Computed values

| Compound | Space group | Case | Method | Remark | Result |
|---|---|---|---|---|---|
| GaInN2 | R3m | uniaxial [0001] strain of +1% | GFN1-xTB (tight binding) | - | energy relative to the unstrained structure 0.571 meV per atom; uniaxial normal stress (compression negative) 1.223 GPa |
| NbTa2VC4 | Pmm2 | uniaxial [100] strain of -1.5% | PBEsol | - | energy relative to the unstrained structure 3.764 meV per atom; uniaxial normal stress (compression negative) -7.472 GPa |
| NbCrSe4 | - | atomically thin sheet, isotropic in-plane strain of +1.2% | MACE-MPA-0 (machine-learned potential) | - | energy relative to the unstrained structure 1.386 meV per atom; mean in-plane stress (σxx + σyy)/2 (negative in compression) 0.492 N/m |
| Ge3Si2C | P3m1 | +2% biaxial strain in the (11-20) plane, other dimensions held | PET-OMat-S (machine-learned potential) | - | energy relative to the unstrained structure 9.177 meV per atom; mean in-plane stress σ∥ (positive = tensile) 3.763 GPa |
| h-magnesia | P63/mmc | uniaxial [0001] strain of +0.75% | MACE-MPA-0 (machine-learned potential) | - | energy relative to the unstrained structure 0.403 meV per atom; uniaxial normal stress (compression negative) 1.506 GPa |
| ZnCdSSe | P3m1 | uniaxial [0001] strain of +1.2% | PET-OMAD-S (machine-learned potential) | - | energy relative to the unstrained structure 0.949 meV per atom; uniaxial normal stress (compression negative) 1.078 GPa |
| Pb2ZrTiO6 (lead zirconate titanate 50/50) | Pmm2 | uniaxial strain ∥ [100]: +1.5%, transverse dimensions constant | SevenNet-0 (machine-learned potential) | - | energy relative to the unstrained structure 1.756 meV per atom; uniaxial normal stress (compression negative) 2.555 GPa |
| TiZrHf2N4 | P2/m | under biaxial strain of -2% in the (100) plane | MACE-MPA-0 (machine-learned potential) | - | energy relative to the unstrained structure 13.14 meV per atom; mean in-plane stress σ∥ (positive = tensile) -9.393 GPa |
| Mg4CdZnAs4 | Pm | -0.5% biaxial strain in the (100) plane | PET-OMat-S+D3(BJ) (machine-learned potential) | - | energy relative to the unstrained structure 0.312 meV per atom; mean in-plane stress σ∥ (positive = tensile) -0.497 GPa |
| AgNiAsCl | R3m | +0.75% biaxial strain in the (0001) plane | PET-MAD-S 1.6 (machine-learned potential) | - | energy relative to the unstrained structure 0.658 meV per atom; mean in-plane stress σ∥ (positive = tensile) 0.758 GPa |
| Hg4SSe3 | P3m1 | (0001) in-plane biaxial strain of +2.4%, no out-of-plane cell relaxation | PET-OMAD-S (machine-learned potential) | - | energy relative to the unstrained structure 11.02 meV per atom; mean in-plane stress σ∥ (positive = tensile) 2.484 GPa |
| WMo7 | P2/m | +1.2% biaxial strain in the (100) plane | LDA | doubtful | energy relative to the unstrained structure 5.542 meV per atom |
| SnSi4C5 | P3m1 | -1.2% biaxial strain in the (0001) plane | PBE | - | energy relative to the unstrained structure 5.414 meV per atom; mean in-plane stress σ∥ (positive = tensile) -6.143 GPa |
| GaN (gallium(III) nitride) | - | under biaxial strain of +3% in the (0001) plane | GFN1-xTB (tight binding) | - | energy relative to the unstrained structure 14.63 meV per atom; mean in-plane stress σ∥ (positive = tensile) 5.707 GPa |
| Mo2Ti2CN3 | P3m1 | uniaxial [0001] strain of -0.5% | PBE | - | energy relative to the unstrained structure 0.521 meV per atom; uniaxial normal stress (compression negative) -3.157 GPa |
| TiZrBa2O6 | P4/mmm | under biaxial strain of -3% in the (110) plane | SevenNet-0+D3(BJ) (machine-learned potential) | - | energy relative to the unstrained structure 28.63 meV per atom; mean in-plane stress σ∥ (positive = tensile) -11.57 GPa |
| Ga3InTe2Se2 | P3m1 | (0001) in-plane biaxial strain of +2%, no out-of-plane cell relaxation | PET-OMat-S+D3(BJ) (machine-learned potential) | - | energy relative to the unstrained structure 6.676 meV per atom; mean in-plane stress σ∥ (positive = tensile) 1.772 GPa |
| Ba2HfS4 | I4/mmm | -0.75% biaxial strain in the (100) plane | PBE | - | energy relative to the unstrained structure 1.327 meV per atom; mean in-plane stress σ∥ (positive = tensile) -1.036 GPa |
| Zn2SSe | P3m1 | under biaxial strain of -3.6% in the (0001) plane | Stillinger-Weber (force field) | - | energy relative to the unstrained structure 29.01 meV per atom; mean in-plane stress σ∥ (positive = tensile) -6.973 GPa |
| NiCo4Hf5 | P4/mmm | under biaxial strain of +3% in the (001) plane | PBEsol | doubtful | energy relative to the unstrained structure 22.15 meV per atom |
| Al5CuCo | Cm | under biaxial strain of -1% in the (010) plane | EAM (force field) | - | energy relative to the unstrained structure 1.508 meV per atom; mean in-plane stress σ∥ (positive = tensile) -1.599 GPa |
| Pb8SSe7 | Amm2 | uniaxial [100] strain of +1% | rev-vdW-DF2 | doubtful | energy relative to the unstrained structure 1.061 meV per atom |
| nevskite (bismuth monoselenide) | - | (0001) in-plane biaxial strain of -2.4%, no out-of-plane cell relaxation | GFN1-xTB (tight binding) | - | energy relative to the unstrained structure 15.81 meV per atom; mean in-plane stress σ∥ (positive = tensile) -4.250 GPa |
| TiZrHfSe6 | - | atomically thin sheet, isotropic in-plane strain of +1.2% | PET-OMAD-S (machine-learned potential) | - | energy relative to the unstrained structure 2.221 meV per atom; mean in-plane stress (σxx + σyy)/2 (negative in compression) 0.768 N/m |